- dried amorphous SiO2, with strained, exposed Si and 1.4 free OH per nm², surface O atom (bonded to H and Si; donating an H bond to O; 2.5 Å below the adsorbate-free surface's top heavy atom) beside reacted CF3COOH (split into C2F3O2 (on Si) and H (on O)), coverage 0.69 per nm²: HSE06 ΔSCF on r²SCAN+rVV10 geometries (remark: its lab check passed, but had no case like this; one small patch, and a learned potential made the glass; the surface is metastable, as it has a lower form; other products may be lower) core-level O 1s binding energy (from the vacuum level of the adsorbate-free surface, calibrated to one measured line) 537.86 eV, core-level O 1s binding-energy shift (relative to the substrate's own line) -0.30 eV